First-principles data

Formula	Symmetry	Method	Distance to the valence top of the other spin [eV]
K3Ca(PO4)2	C2/m	r²SCAN	0.08
GdY(PO4)2	No. 119	r²SCAN	0.01
α-gadolinium metaborate	-	r²SCAN	0.10
RbLiRuF6	No. 149	r²SCAN	0.76